First-principles data

## diamond-cubic Ge (Fd3̄m, no. 227), interstitial F atom, at the measured lattice, charge +1, atom: Ge with 1 F at 1.90 Å and 3 Ge at 2.42 to 2.43 Å, 1.9 Å from the defect
r²SCAN ΔSCF results
remark: such values missed their lab check; one k-point can split like atoms by about 0.3 eV
Ge 2p BE shift vs. pristine crystal: 0.95 eV
Ge 2p initial-state CLS vs. defect-free bulk: 0.81 eV
final-state contribution to the Ge 2p core-level shift relative to the perfect crystal: 0.14 eV

## the aqueous cleavage of the Si-N bond of Si(CH3)(NH2)2-NHSiH3 (a cluster model of SiCN) by water, 3 further explicit waters, in pure water, associative path
PBE0-D3(BJ)/SMD//B3LYP-D4 results
remark: this method missed its lab check; in ωB97M-V/SMD it lies below a neighboring minimum, so is no barrier from that side
Gibbs free energy of TS3 (H transfer) relative to the separated reactants at 25 °C: 22.3 kJ mol⁻¹

## Si(110), with one H on each top Si atom, etch step (*Si)(*SiH)2SiF + HF(g) + HF(g) → (*Si)(*SiH)SiF2 + *SiH2 + HF(g) (HF breaking the Si-Si chain bond, with a second HF as the proton's relay), 1.25 nm² cell
HSE06-D3(BJ)//r²SCAN+rVV10 results
remark: r2SCAN+rVV10 missed its lab check on barriers; a lower path may exist
E_a (from the adsorbed state): 2.35 eV
transition state energy E_TS referenced to the free reactants: 1.69 eV
reverse barrier from the adsorbed products: 2.18 eV

## TiSi₂ (Cmcm, no. 63), randomly distributed Ti_Si substitutional defects, c = 6.1/100 per lattice site, or 9% relative to Si sites only, static ions, directional average
PBEsol + Kubo-Greenwood results
remark: not checked against measurements
ρ_res: 185 μΩ cm
ratio of residual resistivity ρ_0 to defect content: 31 μΩ cm per % of sites

## bare cubic TaN(100), distorted, Br atom (bonded to Ta of the surface) of reacted HBr (split into Br (on Ta) and H (on Ta)), coverage 0.65 per nm²
r²SCAN+rVV10 results
remark: the thin slab distorts; the surface is metastable, as it has a lower form; other products may be lower
adsorbate–surface Br–Ta bond length: 2.56 angstrom
Δz above the uppermost heavy atom of the adsorbate-free surface: 2.0 angstrom

## gaseous WSCl3, name: trichlorosulfidotungsten
PBE0-D3(BJ)//ωB97X-D3(BJ) results
remark: not checked against measurements
vertical ionisation energy (VIE): 8.00 eV
first adiabatic ionization energy: 7.68 eV
vertical electron affinity (VEA): 2.22 eV
EA_ad: 2.47 eV
vertical detachment energy of the anion: 2.74 eV

## gaseous Cr(CO)4, name: tetracarbonylchromium
ωB97M-V//ωB97X-D3(BJ) results
lowest-energy spin multiplicity: 1

## amorphous Ga-Zn oxide (Ga:Zn = 5:1), O atom (bonded to 1 Ga and 2 Zn; 3.41 Å from the defect) at interstitial H (charge -1; as H on metal; nearest metals Zn at 1.7 Å, Ga at 1.7 Å, Zn at 3.1 Å, Ga at 3.2 Å and Zn at 3.2 Å)
DFT-r2SCAN results
remark: not checked against measurements; a learned potential made the glass; usually not the lowest form at this charge; includes a lasting rearrangement of the glass; without the cell's charged background, about 0.2 eV higher per unit of positive charge; with the core hole its sign may differ
initial-state O 1s core-level binding energy shift relative to the O average in the defect-free film: -0.69 eV
O 1s binding energy shift without final-state effects, relative to the same atom in the absence of the defect: -0.09 eV

## clean Mo(110) surface, surface Mo atom (bonded to 10 Mo, and to 2 C and Mo of the adsorbate; 0.2 Å above the adsorbate-free surface's top heavy atom; one of 2 alike) beside intact adsorbed Mo(C6H6)2, adsorption density 0.89 nm⁻²
RPBE ΔSCF on r²SCAN+rVV10 geometries results
remark: its lab check passed, but had no case like this; partly dissociated, with a bond stretched by over 18%; at best metastable, as a reacted form is lower
Mo 3d5/2 XPS peak position on a Fermi-referenced binding-energy scale calibrated with one measured line: 227.84 eV
Mo 3d5/2 chemical shift referenced to the substrate's own Mo 3d5/2 line: -0.06 eV

## gas-phase dissociative ionization e⁻ + BMe2(NCO) → BMe2 + NCO⁺ + 2 e⁻
B2GP-PLYP-D3(BJ)//ωB97X-D3(BJ) results
remark: not checked against measurements
thermodynamic threshold energy at 0 K: 17.64 eV

## β-Si₃N₄, H-O pair (Hᵢ–Oᵢ), N↑ − N↓ equivalent to 1 μB at q = 0 and 0 μB at q = -1, higher-lying local minimum at q = 0
HISS results
remark: one charge is never the lowest (negative U); such values missed their lab check
0 K emission peak width (FWHM) for capture of a CBM electron by the 0 charge state: 0.59 eV

## ZrN (Fm3̄m, no. 225), Sn diffusing by the vacancy mechanism, replacing nitrogen, with a nitrogen-site vacancy as its partner
DFT-r2SCAN results
remark: not checked against measurements; activation energies built on it missed their lab check
migration barrier in all three dimensions: 3.09 eV
highest transition-state energy among the impurity hops, referenced to the ground-state impurity–vacancy complex: 2.37 eV